According to DFT (PBEsol), a neutral Hf-on-Nb antisite in HfTi2Nb2N5 (space group C2/m) (30-atom cell) has a N(E) within ~0.4 eV of EF of 0.391 states/eV per atom.